Nd₂Co₂Al (#71), at 10 GPa
functional: SOGGA
magnetization M: 1.2 Bohr magnetons per atom

Cd₅Sn₃ (#123)
functional: TM
remark: doubtful: the cell isn't fully relaxed
enthalpy of formation: 0.0 eV/atom

LiLuS₂ (#166)
functional: r²SCAN
harmonic mean of the directional hole effective masses: 0.872 m0

Ge₃SnC₄ (#6)
functional: TM
remark: doubtful: it includes the strain energy of another functional's geometry
enthalpy of formation: 0.8 eV/atom

Ir₅GaAl₄ (#123)
functional: RPA@r²SCAN
enthalpy of formation: -0.9 eV/atom

MoReTe₄ (#59)
functional: rev-vdW-DF2
DOS within ~0.4 eV of EF: 0.397 states/eV per atom

Sc₈AsP₅S₂ (#71)
functional: r²SCAN
enthalpy of formation: -1.9 eV/atom

Ni₂CuAl₄ (#166)
functional: r²SCAN
DOS within ~0.2 eV of EF: 0.333 states/eV per atom